Computed values

## lanthanum antimonide (La₇Sb) [Fm-3m]
r²SCAN results
N_5d(EF) of La in states/(eV·La atom): 0.89
N_4f(EF) of La in states/(eV·La atom): 0.098
N_5s(EF) of Sb in states/(eV·Sb atom): 0.005
N_5p(EF) of Sb in states/(eV·Sb atom): 0.18

## Pt2ZnGa4 [R-3m]
r²SCAN results
N_5d(EF) of Pt in states/(eV·Pt atom): 0.24
N_3d(EF) of Zn in states/(eV·Zn atom): 0.010
N_4s(EF) of Ga in states/(eV·Ga atom): 0.071
N_4p(EF) of Ga in states/(eV·Ga atom): 0.48

## terbium nickel silicide (Tb₂Ni₃Si₅) [Ibam]
r²SCAN results
N_5d(EF) of Tb in states/(eV·Tb atom): 0.28
N_3d(EF) of Ni in states/(eV·Ni atom): 0.25
N_3p(EF) of Si in states/(eV·Si atom): 0.16

## hafnium platinum germanide (HfPtGe) [Pnma]
r²SCAN results
N_5d(EF) of Hf in states/(eV·Hf atom): 0.092
N_5d(EF) of Pt in states/(eV·Pt atom): 0.032
N_4s(EF) of Ge in states/(eV·Ge atom): 0.001
N_4p(EF) of Ge in states/(eV·Ge atom): 0.017

## BaBiTeO6 [P312]
r²SCAN results
N_5d(EF) of Ba in states/(eV·Ba atom): 0.026
N_6s(EF) of Bi in states/(eV·Bi atom): 0.47
N_6p(EF) of Bi in states/(eV·Bi atom): 0.002
N_5s(EF) of Te in states/(eV·Te atom): 0.008
N_5p(EF) of Te in states/(eV·Te atom): 0.00
N_2p(EF) of O in states/(eV·O atom): 0.21

## La₄ZnGeO [Cmcm]
r²SCAN results
N_5d(EF) of La in states/(eV·La atom): 1.07
N_4f(EF) of La in states/(eV·La atom): 0.14
N_3d(EF) of Zn in states/(eV·Zn atom): 0.015
N_4s(EF) of Ge in states/(eV·Ge atom): 0.010
N_4p(EF) of Ge in states/(eV·Ge atom): 0.17
N_2p(EF) of O in states/(eV·O atom): 0.028

## intermetallic La₂Mg₂Ag₉In [C222]
r²SCAN results
N_5d(EF) of La in states/(eV·La atom): 1.20
N_4f(EF) of La in states/(eV·La atom): 0.14
N_4d(EF) of Ag in states/(eV·Ag atom): 0.045
N_5s(EF) of In in states/(eV·In atom): 0.074
N_5p(EF) of In in states/(eV·In atom): 0.63

## NiRh6Ga [C2/m]
r²SCAN results
N_3d(EF) of Ni in states/(eV·Ni atom): 1.23
N_4d(EF) of Rh in states/(eV·Rh atom): 0.92
N_4s(EF) of Ga in states/(eV·Ga atom): 0.027
N_4p(EF) of Ga in states/(eV·Ga atom): 0.13

## BiIn2Se4 [Imma]
r2SCAN+rVV10 results
N_6s(EF) of Bi in states/(eV·Bi atom): 0.003
N_6p(EF) of Bi in states/(eV·Bi atom): 0.11
N_5s(EF) of In in states/(eV·In atom): 0.29
N_5p(EF) of In in states/(eV·In atom): 0.12
N_4p(EF) of Se in states/(eV·Se atom): 0.14

## strontium palladium tin germanide (SrPdSnGe₂) [I4mm]
r²SCAN results
N_4d(EF) of Sr in states/(eV·Sr atom): 0.19
N_4d(EF) of Pd in states/(eV·Pd atom): 0.21
N_5s(EF) of Sn in states/(eV·Sn atom): 0.039
N_5p(EF) of Sn in states/(eV·Sn atom): 0.30
N_4s(EF) of Ge in states/(eV·Ge atom): 0.059
N_4p(EF) of Ge in states/(eV·Ge atom): 0.38

## Pd6BiSb [P4/mmm]
r²SCAN results
N_4d(EF) of Pd in states/(eV·Pd atom): 0.68
N_6s(EF) of Bi in states/(eV·Bi atom): 0.073
N_6p(EF) of Bi in states/(eV·Bi atom): 0.94
N_5s(EF) of Sb in states/(eV·Sb atom): 0.051
N_5p(EF) of Sb in states/(eV·Sb atom): 1.19

## intermetallic NiRu₃Al₄ [Pmmm]
r²SCAN results
N_3d(EF) of Ni in states/(eV·Ni atom): 0.30
N_4d(EF) of Ru in states/(eV·Ru atom): 0.95
N_3p(EF) of Al in states/(eV·Al atom): 0.13

## intermetallic Sr₆CaMg₅ [Cmmm]
r²SCAN results
N_4d(EF) of Sr in states/(eV·Sr atom): 1.18
N_3d(EF) of Ca in states/(eV·Ca atom): 0.73

## Na2MnNpTe4 [P2/m]
r2SCAN+rVV10 results
N_3d(EF) of Mn in states/(eV·Mn atom): 0.22
N_6d(EF) of Np in states/(eV·Np atom): 0.13
N_5f(EF) of Np in states/(eV·Np atom): 0.72
N_5s(EF) of Te in states/(eV·Te atom): 0.006
N_5p(EF) of Te in states/(eV·Te atom): 0.42

## intermetallic Zr₂₀Sn₁₃ [P2/m]
r²SCAN results
N_4d(EF) of Zr in states/(eV·Zr atom): 0.77
N_5s(EF) of Sn in states/(eV·Sn atom): 0.005
N_5p(EF) of Sn in states/(eV·Sn atom): 0.090

## Hf6IrSb2 [P-62m]
r²SCAN results
N_5d(EF) of Hf in states/(eV·Hf atom): 0.62
N_5d(EF) of Ir in states/(eV·Ir atom): 0.28
N_5s(EF) of Sb in states/(eV·Sb atom): 0.005
N_5p(EF) of Sb in states/(eV·Sb atom): 0.044

## YAg8In3 [P3m1]
r²SCAN results
N_4d(EF) of Y in states/(eV·Y atom): 0.45
N_4d(EF) of Ag in states/(eV·Ag atom): 0.031
N_5s(EF) of In in states/(eV·In atom): 0.090
N_5p(EF) of In in states/(eV·In atom): 0.31

## scandium ruthenium rhodium silicide (ScRuRhSi₂) [I-4m2]
r²SCAN results
N_3d(EF) of Sc in states/(eV·Sc atom): 0.56
N_4d(EF) of Ru in states/(eV·Ru atom): 0.36
N_4d(EF) of Rh in states/(eV·Rh atom): 0.20
N_3p(EF) of Si in states/(eV·Si atom): 0.14

## intermetallic CaMg₇Zn₅ [Imm2]
r²SCAN results
N_3d(EF) of Ca in states/(eV·Ca atom): 0.73
N_3d(EF) of Zn in states/(eV·Zn atom): 0.005

## intermetallic LaMg₄Cu₂ [Cmmm]
r²SCAN results
N_5d(EF) of La in states/(eV·La atom): 1.38
N_4f(EF) of La in states/(eV·La atom): 0.11
N_3d(EF) of Cu in states/(eV·Cu atom): 0.092

## intermetallic Hf₂IrGa₂ [P4/mnc]
r²SCAN results
N_5d(EF) of Hf in states/(eV·Hf atom): 0.19
N_5d(EF) of Ir in states/(eV·Ir atom): 0.12
N_4s(EF) of Ga in states/(eV·Ga atom): 0.003
N_4p(EF) of Ga in states/(eV·Ga atom): 0.039

## Li2La2Rh4B [I4/mmm]
r²SCAN results
N_5d(EF) of La in states/(eV·La atom): 0.16
N_4f(EF) of La in states/(eV·La atom): 0.031
N_4d(EF) of Rh in states/(eV·Rh atom): 0.17
N_2p(EF) of B in states/(eV·B atom): 0.20

## intermetallic Cu₄Au₅In [P4/mmm]
r²SCAN results
N_3d(EF) of Cu in states/(eV·Cu atom): 0.11
N_5d(EF) of Au in states/(eV·Au atom): 0.078
N_5s(EF) of In in states/(eV·In atom): 0.16
N_5p(EF) of In in states/(eV·In atom): 0.28

## intermetallic Ca₂ScPt₂ [C2/c]
r²SCAN results
N_3d(EF) of Ca in states/(eV·Ca atom): 0.36
N_3d(EF) of Sc in states/(eV·Sc atom): 0.75
N_5d(EF) of Pt in states/(eV·Pt atom): 0.12